Calculated properties

Calculations on a Pbcn HfO2 (001) slab in vacuum (5 cation layers) (Miller indices referred to a 4.9 × 5.7 × 5.2 Å cell, clean surface) with one-shot HSE06 on r2SCAN+rVV10 orbitals and geometries (remark: not checked against measurements; the k-mesh can miss a band edge) yield an IP (average of both sides) of 7.58 eV, a mean electron affinity of the two faces of 2.40 eV and a calculated band gap (counting any surface states) of 5.2 eV. Calculations on a freestanding (101)-oriented Hf0.5Zr0.5O2 thin film 12 cation layers thick, cut from the ferroelectric orthorhombic Pca2_1 phase (polar axis along c, alternating Hf and Zr planes, 1 OH⁻ adsorbed on the positive surface and 1 H⁺ on the negative surface per 37 Å² cell) with r2SCAN+rVV10 (remark: not checked against measurements; sensitive to the arrangement of H; the k-mesh can miss a band edge) yield an ionization energy I at the face with positive polarization charge of 6.27 eV, an E_vac − E_VBM at the negative polar surface of 5.84 eV, a depth of the conduction band minimum below the vacuum level of the positive polar face of 2.15 eV, an electron affinity χ of the negatively poled surface of 1.73 eV and a calculated band gap (counting any surface states) of 4.1 eV.